Simulation summary

- orthorhombic AuAlTe<sub>2</sub> (Ibam), holes: r²SCAN+SOC Seebeck coefficient S at T = 900 K and doping concentration 1e+18 cm⁻³ 557 μV/K, Seebeck coefficient S at T = 900 K and doping concentration 1e+19 cm⁻³ 366 μV/K, Seebeck coefficient S at T = 900 K and doping concentration 1e+20 cm⁻³ 187 μV/K, Seebeck coefficient S at T = 900 K and doping concentration 1e+21 cm⁻³ 76 μV/K
- tetragonal YbClF (P4/nmm), CB electrons: r²SCAN+SOC (remark: The undoped crystal's own electrons and holes change the coefficient by 10 μV/K or more up to 10¹⁹ per cm³ at 600 K and up to 10²⁰ at 900 K, and the second set's often at heavier doping and lower temperature too. Those values hang on the gap, and on giving electrons and holes the same relaxation time. r2SCAN usually makes a gap too narrow. HSE06 gives these bands a gap of 2.61 eV) Seebeck coefficient S at T = 900 K and doping concentration 1e+18 cm⁻³ -226 μV/K, Seebeck coefficient S at T = 900 K and doping concentration 1e+19 cm⁻³ -223 μV/K, Seebeck coefficient S at T = 900 K and doping concentration 1e+20 cm⁻³ -189 μV/K, Seebeck coefficient S at T = 900 K and doping concentration 1e+21 cm⁻³ -76 μV/K
- monoclinic HfZrSeS<sub>5</sub> (Pm), holes: HSE06+SOC Seebeck coefficient S at T = 900 K and doping concentration 1e+18 cm⁻³ 707 μV/K, Seebeck coefficient S at T = 900 K and doping concentration 1e+19 cm⁻³ 509 μV/K, Seebeck coefficient S at T = 900 K and doping concentration 1e+20 cm⁻³ 312 μV/K, Seebeck coefficient S at T = 900 K and doping concentration 1e+21 cm⁻³ 127 μV/K
- rhombohedral B<sub>4</sub>C, CB electrons: r²SCAN+SOC Seebeck coefficient S at T = 900 K and doping concentration 1e+18 cm⁻³ -792 μV/K, Seebeck coefficient S at T = 900 K and doping concentration 1e+19 cm⁻³ -594 μV/K, Seebeck coefficient S at T = 900 K and doping concentration 1e+20 cm⁻³ -396 μV/K, Seebeck coefficient S at T = 900 K and doping concentration 1e+21 cm⁻³ -201 μV/K
- tetragonal Ag<sub>4</sub>ZrSe<sub>4</sub> (I-42m), holes: HSE06+SOC Seebeck coefficient S at T = 900 K and doping concentration 1e+18 cm⁻³ 746 μV/K, Seebeck coefficient S at T = 900 K and doping concentration 1e+19 cm⁻³ 548 μV/K, Seebeck coefficient S at T = 900 K and doping concentration 1e+20 cm⁻³ 352 μV/K, Seebeck coefficient S at T = 900 K and doping concentration 1e+21 cm⁻³ 166 μV/K
- hexagonal SrCuAs (P6<sub>3</sub>/mmc), CB electrons: r²SCAN+SOC (remark: The undoped crystal's own electrons and holes change the coefficient by 10 μV/K or more up to 10¹⁹ per cm³ at 300 K, up to 10²⁰ at 600 K and up to 10²⁰ at 900 K, and the second set's often at heavier doping and lower temperature too. Those values, of which some even have their sign reversed, hang on the gap, and on giving electrons and holes the same relaxation time. r2SCAN usually makes a gap too narrow. HSE06 gives these bands a gap of 0.49 eV) Seebeck coefficient S at T = 900 K and doping concentration 1e+18 cm⁻³ 50 μV/K, Seebeck coefficient S at T = 900 K and doping concentration 1e+19 cm⁻³ 37 μV/K, Seebeck coefficient S at T = 900 K and doping concentration 1e+20 cm⁻³ -87 μV/K, Seebeck coefficient S at T = 900 K and doping concentration 1e+21 cm⁻³ -148 μV/K
- Ag2HgSiTeSe3 (Cm), holes: r²SCAN+SOC (remark: The undoped crystal's own electrons and holes change the coefficient by 10 μV/K or more up to 10¹⁹ per cm³ at 600 K and up to 10²⁰ at 900 K, and the second set's often at heavier doping and lower temperature too. Those values, of which some even have their sign reversed, hang on the gap, and on giving electrons and holes the same relaxation time. r2SCAN usually makes a gap too narrow. HSE06 gives these bands a gap of 0.81 eV) Seebeck coefficient S at T = 900 K and doping concentration 1e+18 cm⁻³ -117 μV/K, Seebeck coefficient S at T = 900 K and doping concentration 1e+19 cm⁻³ 42 μV/K, Seebeck coefficient S at T = 900 K and doping concentration 1e+20 cm⁻³ 296 μV/K, Seebeck coefficient S at T = 900 K and doping concentration 1e+21 cm⁻³ 124 μV/K
- tetragonal Hf<sub>2</sub>Pt<sub>2</sub>InSb (I-42d), CB electrons: r²SCAN+SOC (remark: The undoped crystal's own electrons and holes change the coefficient by 10 μV/K or more up to 10¹⁸ per cm³ at 900 K, and the second set's often at heavier doping and lower temperature too. Those values hang on the gap, and on giving electrons and holes the same relaxation time. HSE06 gives these bands a gap of 1.10 eV) Seebeck coefficient S at T = 900 K and doping concentration 1e+18 cm⁻³ -355 μV/K, Seebeck coefficient S at T = 900 K and doping concentration 1e+19 cm⁻³ -510 μV/K, Seebeck coefficient S at T = 900 K and doping concentration 1e+20 cm⁻³ -322 μV/K, Seebeck coefficient S at T = 900 K and doping concentration 1e+21 cm⁻³ -140 μV/K
- monoclinic Ba<sub>3</sub>AsN (C2/m), CB electrons: r²SCAN+SOC Seebeck coefficient S at T = 900 K and doping concentration 1e+18 cm⁻³ -659 μV/K, Seebeck coefficient S at T = 900 K and doping concentration 1e+19 cm⁻³ -464 μV/K, Seebeck coefficient S at T = 900 K and doping concentration 1e+20 cm⁻³ -276 μV/K, Seebeck coefficient S at T = 900 K and doping concentration 1e+21 cm⁻³ -128 μV/K
- InSnTe (R-3m), holes: HSE06+SOC Seebeck coefficient S at T = 900 K and doping concentration 1e+18 cm⁻³ -43 μV/K, Seebeck coefficient S at T = 900 K and doping concentration 1e+19 cm⁻³ 222 μV/K, Seebeck coefficient S at T = 900 K and doping concentration 1e+20 cm⁻³ 149 μV/K
- inverse perovskite Ba<sub>3</sub>SiO, CB electrons: r²SCAN+SOC (remark: The undoped crystal's own electrons and holes change the coefficient by 10 μV/K or more up to 10¹⁹ per cm³ at 600 K and up to 10¹⁹ at 900 K, and the second set's often at heavier doping and lower temperature too. Those values hang on the gap, and on giving electrons and holes the same relaxation time. r2SCAN usually makes a gap too narrow. HSE06 gives these bands a gap of 0.60 eV) Seebeck coefficient S at T = 900 K and doping concentration 1e+18 cm⁻³ -34 μV/K, Seebeck coefficient S at T = 900 K and doping concentration 1e+19 cm⁻³ -153 μV/K, Seebeck coefficient S at T = 900 K and doping concentration 1e+20 cm⁻³ -228 μV/K, Seebeck coefficient S at T = 900 K and doping concentration 1e+21 cm⁻³ -102 μV/K
- K2NiF4-type Ca<sub>2</sub>SiO<sub>4</sub> (I4/mmm), holes: HSE06+SOC Seebeck coefficient S at T = 900 K and doping concentration 1e+18 cm⁻³ 785 μV/K, Seebeck coefficient S at T = 900 K and doping concentration 1e+19 cm⁻³ 587 μV/K, Seebeck coefficient S at T = 900 K and doping concentration 1e+20 cm⁻³ 390 μV/K, Seebeck coefficient S at T = 900 K and doping concentration 1e+21 cm⁻³ 201 μV/K
- CdGeAsP (Cc), electrons: HSE06+SOC Seebeck coefficient S at T = 900 K and doping concentration 1e+18 cm⁻³ -332 μV/K, Seebeck coefficient S at T = 900 K and doping concentration 1e+19 cm⁻³ -167 μV/K, Seebeck coefficient S at T = 900 K and doping concentration 1e+20 cm⁻³ -133 μV/K
- HgCd4Se5 (R3m), holes: r²SCAN+SOC (remark: The undoped crystal's own electrons and holes change the coefficient by 10 μV/K or more up to 10¹⁸ per cm³ at 600 K and up to 10¹⁹ at 900 K, and the second set's often at heavier doping and lower temperature too. Those values, of which some even have their sign reversed, hang on the gap, and on giving electrons and holes the same relaxation time. r2SCAN usually makes a gap too narrow. HSE06 gives these bands a gap of 0.86 eV) Seebeck coefficient S at T = 900 K and doping concentration 1e+18 cm⁻³ -182 μV/K, Seebeck coefficient S at T = 900 K and doping concentration 1e+19 cm⁻³ 297 μV/K, Seebeck coefficient S at T = 900 K and doping concentration 1e+20 cm⁻³ 247 μV/K, Seebeck coefficient S at T = 900 K and doping concentration 1e+21 cm⁻³ 112 μV/K
- orthorhombic (H<sub>3</sub>O)LiSO<sub>4</sub> (Pna2<sub>1</sub>), CB electrons: r²SCAN+SOC Seebeck coefficient S at T = 900 K and doping concentration 1e+18 cm⁻³ -568 μV/K, Seebeck coefficient S at T = 900 K and doping concentration 1e+19 cm⁻³ -371 μV/K, Seebeck coefficient S at T = 900 K and doping concentration 1e+20 cm⁻³ -184 μV/K
- tetragonal Y<sub>2</sub>Ti<sub>2</sub>O<sub>5</sub>S<sub>2</sub> (I4/mmm), CB electrons: r²SCAN+SOC (remark: The undoped crystal's own electrons and holes change the coefficient by 10 μV/K or more up to 10¹⁸ per cm³ at 900 K, and the second set's often at heavier doping and lower temperature too. Those values hang on the gap, and on giving electrons and holes the same relaxation time. r2SCAN usually makes a gap too narrow. HSE06 gives these bands a gap of 1.91 eV) Seebeck coefficient S at T = 900 K and doping concentration 1e+18 cm⁻³ -600 μV/K, Seebeck coefficient S at T = 900 K and doping concentration 1e+19 cm⁻³ -473 μV/K, Seebeck coefficient S at T = 900 K and doping concentration 1e+20 cm⁻³ -276 μV/K, Seebeck coefficient S at T = 900 K and doping concentration 1e+21 cm⁻³ -91 μV/K
- monoclinic Sc<sub>2</sub>GeO<sub>5</sub> (C2/c), holes: r²SCAN+SOC (remark: The holes are so heavy that they may hop rather than move in bands, which the calculation assumes) Seebeck coefficient S at T = 900 K and doping concentration 1e+18 cm⁻³ 811 μV/K, Seebeck coefficient S at T = 900 K and doping concentration 1e+19 cm⁻³ 613 μV/K, Seebeck coefficient S at T = 900 K and doping concentration 1e+20 cm⁻³ 415 μV/K, Seebeck coefficient S at T = 900 K and doping concentration 1e+21 cm⁻³ 217 μV/K
- tetragonal SiS<sub>2</sub> (I-42d), CB electrons: HSE06+SOC Seebeck coefficient S at T = 900 K and doping concentration 1e+18 cm⁻³ -653 μV/K, Seebeck coefficient S at T = 900 K and doping concentration 1e+19 cm⁻³ -456 μV/K, Seebeck coefficient S at T = 900 K and doping concentration 1e+20 cm⁻³ -275 μV/K, Seebeck coefficient S at T = 900 K and doping concentration 1e+21 cm⁻³ -133 μV/K
- tetragonal Ca<sub>3</sub>Al<sub>2</sub>O<sub>6</sub> (I4/mmm), CB electrons: HSE06+SOC Seebeck coefficient S at T = 900 K and doping concentration 1e+18 cm⁻³ -636 μV/K, Seebeck coefficient S at T = 900 K and doping concentration 1e+19 cm⁻³ -439 μV/K, Seebeck coefficient S at T = 900 K and doping concentration 1e+20 cm⁻³ -255 μV/K, Seebeck coefficient S at T = 900 K and doping concentration 1e+21 cm⁻³ -107 μV/K
- hexagonal NaBaBi (P-62m), CB electrons: HSE06+SOC Seebeck coefficient S at T = 900 K and doping concentration 1e+18 cm⁻³ -276 μV/K, Seebeck coefficient S at T = 900 K and doping concentration 1e+19 cm⁻³ -189 μV/K, Seebeck coefficient S at T = 900 K and doping concentration 1e+20 cm⁻³ -123 μV/K
- orthorhombic NaTaO3 (Pnma), electrons: r²SCAN+SOC Seebeck coefficient S at T = 900 K and doping concentration 1e+18 cm⁻³ -718 μV/K, Seebeck coefficient S at T = 900 K and doping concentration 1e+19 cm⁻³ -520 μV/K, Seebeck coefficient S at T = 900 K and doping concentration 1e+20 cm⁻³ -326 μV/K, Seebeck coefficient S at T = 900 K and doping concentration 1e+21 cm⁻³ -148 μV/K
- SbP3O9 (Cc), electrons: r²SCAN+SOC Seebeck coefficient S at T = 900 K and doping concentration 1e+18 cm⁻³ -718 μV/K, Seebeck coefficient S at T = 900 K and doping concentration 1e+19 cm⁻³ -520 μV/K, Seebeck coefficient S at T = 900 K and doping concentration 1e+20 cm⁻³ -322 μV/K, Seebeck coefficient S at T = 900 K and doping concentration 1e+21 cm⁻³ -125 μV/K
- Ag3AsO4 (C2/c), holes: r²SCAN+SOC (remark: The undoped crystal's own electrons and holes change the coefficient by 10 μV/K or more up to 10¹⁹ per cm³ at 600 K and up to 10²⁰ at 900 K, and the second set's often at heavier doping and lower temperature too. Those values, of which some even have their sign reversed, hang on the gap, and on giving electrons and holes the same relaxation time. r2SCAN usually makes a gap too narrow. HSE06 gives these bands a gap of 1.28 eV) Seebeck coefficient S at T = 900 K and doping concentration 1e+18 cm⁻³ -197 μV/K, Seebeck coefficient S at T = 900 K and doping concentration 1e+19 cm⁻³ -172 μV/K, Seebeck coefficient S at T = 900 K and doping concentration 1e+20 cm⁻³ 170 μV/K, Seebeck coefficient S at T = 900 K and doping concentration 1e+21 cm⁻³ 171 μV/K
- orthorhombic TaIrSi (Pnma), holes: HSE06+SOC Seebeck coefficient S at T = 900 K and doping concentration 1e+18 cm⁻³ -8 μV/K, Seebeck coefficient S at T = 900 K and doping concentration 1e+19 cm⁻³ -8 μV/K, Seebeck coefficient S at T = 900 K and doping concentration 1e+20 cm⁻³ -7 μV/K, Seebeck coefficient S at T = 900 K and doping concentration 1e+21 cm⁻³ 1 μV/K
- BiOS (I4/mmm), holes: r²SCAN+SOC (remark: The undoped crystal's own electrons and holes change the coefficient by 10 μV/K or more up to 10¹⁹ per cm³ at 600 K and up to 10²⁰ at 900 K, and the second set's often at heavier doping and lower temperature too. Those values hang on the gap, and on giving electrons and holes the same relaxation time. r2SCAN usually makes a gap too narrow. HSE06 gives these bands a gap of 0.92 eV) Seebeck coefficient S at T = 900 K and doping concentration 1e+18 cm⁻³ 0 μV/K, Seebeck coefficient S at T = 900 K and doping concentration 1e+19 cm⁻³ 183 μV/K, Seebeck coefficient S at T = 900 K and doping concentration 1e+20 cm⁻³ 362 μV/K, Seebeck coefficient S at T = 900 K and doping concentration 1e+21 cm⁻³ 180 μV/K
- orthorhombic Pb<sub>2</sub>TiO<sub>4</sub> (Pnma), CB electrons: HSE06+SOC Seebeck coefficient S at T = 900 K and doping concentration 1e+18 cm⁻³ -710 μV/K, Seebeck coefficient S at T = 900 K and doping concentration 1e+19 cm⁻³ -512 μV/K, Seebeck coefficient S at T = 900 K and doping concentration 1e+20 cm⁻³ -316 μV/K, Seebeck coefficient S at T = 900 K and doping concentration 1e+21 cm⁻³ -134 μV/K
- monoclinic K<sub>2</sub>CdP<sub>2</sub>O<sub>7</sub> (C2/c), CB electrons: HSE06+SOC Seebeck coefficient S at T = 900 K and doping concentration 1e+18 cm⁻³ -550 μV/K, Seebeck coefficient S at T = 900 K and doping concentration 1e+19 cm⁻³ -353 μV/K, Seebeck coefficient S at T = 900 K and doping concentration 1e+20 cm⁻³ -167 μV/K
- orthorhombic BaLa<sub>2</sub>MgO<sub>5</sub> (Immm), holes: r²SCAN+SOC Seebeck coefficient S at T = 900 K and doping concentration 1e+18 cm⁻³ 830 μV/K, Seebeck coefficient S at T = 900 K and doping concentration 1e+19 cm⁻³ 632 μV/K, Seebeck coefficient S at T = 900 K and doping concentration 1e+20 cm⁻³ 433 μV/K, Seebeck coefficient S at T = 900 K and doping concentration 1e+21 cm⁻³ 236 μV/K
- NaLi5Sn4 (R3m), electrons: HSE06+SOC Seebeck coefficient S at T = 900 K and doping concentration 1e+18 cm⁻³ -21 μV/K, Seebeck coefficient S at T = 900 K and doping concentration 1e+19 cm⁻³ -21 μV/K, Seebeck coefficient S at T = 900 K and doping concentration 1e+20 cm⁻³ -21 μV/K, Seebeck coefficient S at T = 900 K and doping concentration 1e+21 cm⁻³ -20 μV/K
- tetragonal Cu<sub>4</sub>CdZnSn<sub>2</sub>S<sub>8</sub> (P-42m), CB electrons: r²SCAN+SOC (remark: The undoped crystal's own electrons and holes change the coefficient by 10 μV/K or more up to 10¹⁸ per cm³ at 600 K and up to 10¹⁹ at 900 K, and the second set's often at heavier doping and lower temperature too. Those values hang on the gap, and on giving electrons and holes the same relaxation time. r2SCAN usually makes a gap too narrow. HSE06 gives these bands a gap of 1.13 eV) Seebeck coefficient S at T = 900 K and doping concentration 1e+18 cm⁻³ -126 μV/K, Seebeck coefficient S at T = 900 K and doping concentration 1e+19 cm⁻³ -158 μV/K, Seebeck coefficient S at T = 900 K and doping concentration 1e+20 cm⁻³ -112 μV/K
- rhombohedral Al<sub>2</sub>S<sub>3</sub> (R-3c), CB electrons: HSE06+SOC Seebeck coefficient S at T = 900 K and doping concentration 1e+18 cm⁻³ -605 μV/K, Seebeck coefficient S at T = 900 K and doping concentration 1e+19 cm⁻³ -408 μV/K, Seebeck coefficient S at T = 900 K and doping concentration 1e+20 cm⁻³ -219 μV/K, Seebeck coefficient S at T = 900 K and doping concentration 1e+21 cm⁻³ -104 μV/K
- Au2TeS (Cm), holes: HSE06+SOC Seebeck coefficient S at T = 900 K and doping concentration 1e+18 cm⁻³ -30 μV/K, Seebeck coefficient S at T = 900 K and doping concentration 1e+19 cm⁻³ -24 μV/K, Seebeck coefficient S at T = 900 K and doping concentration 1e+20 cm⁻³ 43 μV/K, Seebeck coefficient S at T = 900 K and doping concentration 1e+21 cm⁻³ 85 μV/K